At the HSE06 level, a complex of Al incorporated on the Ga sublattice and Ca incorporated on the Ga sublattice in wurtzite GaN (charge +1, spin 1, about C1 symmetry, nucleus: Ga with 4 N at 1.91 to 1.98 Å, 4.07 Å from the atom with the most spin) (remark: the isotropic part lacks core polarization) shows a principal ⁶⁹Ga hyperfine value (smallest in size) of -41.0 MHz, a principal ⁶⁹Ga hyperfine value (middle in size) of -43.0 MHz and a principal ⁶⁹Ga hyperfine value (largest in size) of -44.6 MHz.